DFT results

We ran PET-OMAD-S (machine-learned potential) on K4BeP2 [R-3m] (remark: without LO-TO splitting) and found that its ω<sub>max</sub>(Γ) is 860 cm^-1.
When HfTaC2 [P-3m1] is calculated with PBEsol (remark: without LO-TO splitting), the ω<sub>max</sub>(Γ) is 643 cm^-1.
We ran PBEsol on V2TlS2 [I4/mmm] and found that its formation energy is -0.7 eV per atom.
When NbZrSi<sub>2</sub> [R-3m, No. 166] is calculated with PBEsol, the mean density of states in a window of roughly ±0.2 eV centred on E<sub>F</sub> is 0.549 states/eV per atom, the average electron speed at the Fermi level is 3.838 10⁵ m/s, the Voigt–Reuss–Hill shear modulus is 57.47 GPa, the Young's modulus (Voigt–Reuss–Hill average) is 151.6 GPa, the C<sub>11</sub> is 217.5 GPa and the C<sub>12</sub> is 78.92 GPa.